Calculated properties

Within SevenNet-0 (machine-learned potential), Cd₂HfSnO₆ (Cm, #8) is found to have a formation energy per atom of -1.9 eV/atom.
the Ta₂O₅(010) surface (Cmmm, #65) (t_film = 13.1 Å) was studied in HSE06@PBE, where its E_vac − E_VBM equals 6.8 eV.
The (100) surface of HfO2 (P42/nmc) (7.0 Å film) was studied in PBE0@PBE, where its theoretical minimum direct energy gap equals 6.317 eV. Measurements on bulk HfO2 (phase not stated) find a smallest direct gap of 5.9 eV.
Within DFT (PBE), rubidium at the potassium position in KNaTiF₆ (F4̄3m, #216) (substituted fraction x = 1/4) is found to have a theoretical widest DOS gap near the Fermi level EF of 4.823 eV and a theoretical E_gap (HOMO-LUMO) of 4.823 eV.